Ta₃W₅ (Im3̄m) | DFT (PBEsol) | bulk modulus K: 279 GPa
CsPbBiF₆ (P312) | TASK (remark: doubtful) | directionally averaged hole effective mass (harmonic mean): 2.835 mₑ